[r2SCAN+rVV10] Cu3Au(111) in contact with SnO2(110) (rutile structure): interfacial distance = 1.66 angstrom
[r2SCAN+rVV10] Ir(001) on LiYF4(112) (scheelite structure): interfacial distance = 2.11 angstrom
[r2SCAN+rVV10] Ir(111) in contact with CaMoO4(112) (scheelite structure): interfacial distance = 1.89 angstrom
[r2SCAN+rVV10] Bi(0001) on LaInO3(100) (orthorhombic perovskite structure): interfacial distance = 2.58 angstrom
[r2SCAN+rVV10] Fe(110) in contact with TiC(110) (rock salt structure): interfacial distance = 1.58 angstrom
[r2SCAN+rVV10] Cu3Au(111) on Al-ended Ti2AlN(0001) (211 MAX structure): interfacial distance = 2.08 angstrom
[r2SCAN+rVV10] Ir(111) on GeO2(0001) (quartz structure): interfacial distance = 2.98 angstrom
[r2SCAN+rVV10] Sn(100) on Ti-ended PbTiO3(100) (tetragonal perovskite structure): interfacial distance = 2.57 angstrom
[r2SCAN+rVV10] Ru(0001) in contact with Mo2N(101) (anti-anatase structure): interfacial distance = 1.73 angstrom
[r2SCAN+rVV10] Nb(110) on WSi2(110) (molybdenum disilicide structure): interfacial distance = 2.24 angstrom
[r2SCAN+rVV10] Ir(001) on YOF(0001) (rhombohedral oxyfluoride structure): interfacial distance = 2.41 angstrom
[r2SCAN+rVV10] Ni(001) in contact with ZnAl2O4(001) (spinel structure): interfacial distance = 2.12 angstrom